Computed values

crystal  case  theory  remark  height of the crossing point above the initial-state minimum in the configuration coordinate diagram, hole capture at q = +1 [eV]  Marcus barrier for hole capture in charge state +1 [eV]
m-hafnium(IV) oxide  Cr_Hf defect, M_tot = 2 μ_B at q = +2, M_tot = 1 μ_B at q = +1  r2SCAN  the same atoms are lower as another defect; the spin is unsure; one charge would lose its carrier to a band; the host also self-traps holes; from an extrapolated curve; such barriers missed their lab check, and real ones can be far lower  0.33  0.34